First-principles data

Within MVS, germanium diselenide (GeSe<sub>2</sub>) (I-42d, tetragonal) is found to have a computed band gap of 2.45 eV. When GeSe2 (amorphous) is measured, the optical gap is 2.1 eV (298 K).